PBEsol on r2SCAN geometries predicts that an extra K atom in amorphous Pd80Si20 (relaxed from the largest voids, mean over sites) (remark: not checked against measurements; a learned potential made the glass) has a solution energy relative to bulk K of 2.02 eV and a solution energy at the saddle point of the lowest-barrier hop, relative to bulk K of 3.33 eV.

optB88-vdW//rev-vdW-DF2 predicts that the reaction Pt(PF3)* → Pt* + PF3* on Pt(111) (remark: this method puts whole depositions too far uphill) has a ΔrE for separately adsorbed species of 0.28 eV.

LC-ωPBE-D3(BJ)/SMD//B3LYP-D4 with no outer waters gives the aqueous equilibrium [TaO(H3SiO4)(OH)3(H2O)]⁻ + H4SiO4 ⇌ [Ta(H3SiO4)2(OH)4]⁻ + H2O (ligand, in any protonation state: silicate) (remark: not checked against measurements, and ωB97M-V/SMD's mean absolute error on binding constants is 9.3 log units) a decadic logarithm of Keq at 25 °C of 6.1.

DD-PBE0 on HSE06 geometries predicts that the W_Hf-Sn_Hf complex in monoclinic HfO2 in P21/c (charge -1, spin 1/2, about C1 symmetry, nucleus: Sn with 6 O at 2.06 to 2.39 Å, part of the defect, 3.43 Å from the atom with the most spin) (remark: this charge is never the stable one; may be spin-contaminated; the isotropic part lacks core polarization) has an isotropic component of the tin-119 hyperfine tensor of 22994 MHz and a ¹¹⁹Sn dipolar hyperfine coupling T (A∥ = a_iso + 2T) of 85.3 MHz.